crystal, system, method, remark, common logarithm of the rate coefficient in s⁻¹ for reaction from the adsorbed state at T = 100 °C, common logarithm of the rate coefficient in s⁻¹ for reaction from the adsorbed state at T = 200 °C, common logarithm of the rate coefficient in s⁻¹ for reaction from the adsorbed state at T = 300 °C, common logarithm of the rate coefficient in s⁻¹ for reaction from the adsorbed state at T = 400 °C
α-cristobalite SiO₂(101) with a single-silanol density of 4.9 nm⁻², "reaction O-Al(OiPr)2* + H2O → O-Al(OH)(OiPr)* + iPrOH (co-reactant's ligand exchange; following O-H* + Al(OiPr)3 → O-Al(OiPr)2* + iPrOH; the grafted Al is bonded to one O and one OH of the surface), lateral cell size 1.63 nm²", transition-state theory on HSE06-D3(BJ)//r²SCAN+rVV10 with a ωB97M-V cluster correction, r2SCAN+rVV10 missed its lab check on barriers; the products lie above the transition state, 8.5, 9.4, 9.9, 10.3